NaCuS (sodium copper sulfide) [P6$_3$/mmc, hexagonal] | HSE03 | minimum optical phonon frequency ω$_{min}$ at the Γ point (imaginary modes negative): 62.50 cm⁻¹